Computed values

* Bi₄CdSr₄Zn (Cm, no. 8): MACE-MPA-0 (machine-learned potential) lowest optical phonon at the zone centre (negative if imaginary) 37.18 cm⁻¹
* ThNBr (P4/nmm): DFT (LDA) (remark: doubtful: it relaxed to a cell whose proportions differ from the given one's by over 8%) lowest optical phonon at the zone centre (negative if imaginary) 84.35 cm⁻¹
* Ga₅Nb₂Zn (Cmmm, no. 65), in the unit cell of Hf₂ZnGa₅: DFT-PBEsol lowest optical phonon at the zone centre (negative if imaginary) 67.68 cm⁻¹
* CdMg₂Se₅Zn₂ (R3m, no. 160): PET-OMat-S (machine-learned potential) lowest optical phonon at the zone centre (negative if imaginary) 26.29 cm⁻¹
* BaY2O4 (Fd-3m), +2.25% biaxial strain in the (110) plane: DFT-r2SCAN lowest optical phonon at the zone centre (negative if imaginary) 103.3 cm⁻¹, mean lattice thermal conductivity at 300 K 7.087 W/(m K), mean lattice thermal conductivity at 300 K with a single isotope of each element 7.099 W/(m K); vs experiment: unstrained BaY2O4 (orthorhombic, Pnma): thermal conductivity 3.1 W/(m K) (298 K)
* C49-Si₂Ti: DFT-HSE06 lowest optical phonon at the zone centre (negative if imaginary) 199.5 cm⁻¹
* MgPd₃Sc₂ (P4/mmm, no. 123), [110] axis strained uniaxially by +3.6%: DFT-r2SCAN lowest optical phonon at the zone centre (negative if imaginary) 73.50 cm⁻¹
* CuO₆Sc₃ (P1̄, no. 2): SevenNet-l3i5+D3(BJ) (machine-learned potential) lowest optical phonon at the zone centre (negative if imaginary) 143.9 cm⁻¹
* Hg₂LiO₂Se₂Tl (C2, no. 5): MACE-MPA-0 (machine-learned potential) lowest optical phonon at the zone centre (negative if imaginary) 34.88 cm⁻¹
* CdO₆SiZn₃ (R3m, no. 160): DFT-r2SCAN lowest optical phonon at the zone centre (negative if imaginary) 33.44 cm⁻¹
* AlNbO₄ (Cmmm, no. 65): DFT-r2SCAN lowest optical phonon at the zone centre (negative if imaginary) -62.37 cm⁻¹, mean electronic relative permittivity 4.706, long-wavelength refractive index (mean over directions) 2.169
* AuCCrSc₂ (P4/mmm, no. 123), at 4 gigapascals: DFT-HSE06 lowest optical phonon at the zone centre (negative if imaginary) 85.49 cm⁻¹